Calculated properties

Si–Ar pair (neutral atoms, isolated), lowest electronic state found, relative to the separate atoms
functional: scalar-relativistic ωB97M-V
remark: not checked against measurements
V(r = 1.6 Å): 6.888 eV
V(r = 1.8 Å): 3.189 eV
V(r = 2 Å): 1.499 eV
V(r = 2.2 Å): 0.686 eV
V(r = 2.4 Å): 0.284 eV
V(r = 2.6 Å): 0.090 eV

an isolated pair of neutral Ca atoms, lowest electronic state found, relative to the separate atoms
functional: scalar-relativistic ωB97M-V
remark: not checked against measurements
V(r = 0.5 Å): 885.6 eV
V(r = 0.6 Å): 537.8 eV
V(r = 0.7 Å): 338.1 eV
V(r = 0.8 Å): 210.3 eV
V(r = 0.9 Å): 134.5 eV
V(r = 1 Å): 92.90 eV